Computed values

Calculations on the Siᵢ defect in W (tungsten) in Pm-3n with RPBE on r2SCAN geometries (remark: not checked against measurements) yield a solution energy of Si relative to bulk Si of 4.96 eV.
With RPBE+D4, we obtain for Nb at the coincidence interface of Mo(110) with two sheets of graphene (one solute atom per 1.12 nm², matched at 16:22 surface cells, rotated by 6.2°, graphene strained by -0.1% and -2.6%) (remark: the same calculation in r2SCAN missed its lab check; an idealized interface, with no sites tried inside the graphene; its dispersion energy is unsure; its electronic state is unsure) a Rice-Wang strengthening energy η per solute atom (η < 0 for embrittlement, solute on the graphene side after separation) of 6.10 eV.
With DFT (r2SCAN), we obtain for interstitial O near the interface of amorphous HfO2 on amorphous InGaZn4O7 (1.6 Å into the amorphous HfO2 from interface 2, bonded to 1 O at charge +2, bonded to 1 Hf + 1 In + 2 Zn at charge -2) (remark: one site in one model; the glass itself may hold the carrier; the defect moves or rebonds away from this site; its depth differs with its charge; the same calculation in HSE06 missed its lab check) an ε(-1/-2) − E_VBM, a-InGaZn₄O₇ of 0.64 eV.
Calculations on the Ta_Hf defect in HfZrO₄ (HZO) in Pc (net spin 2 μB at charge -1 and 1 μB at charge -2) with HISS (remark: one charge is never the lowest (negative U); from an extrapolated curve; such values missed their lab check) yield an E(q = -2, Req of q = -1) − E(q = -2, Req of q = -2) of 2.11 eV and a HR factor, q = -2, starting at the q = -1 geometry of 83.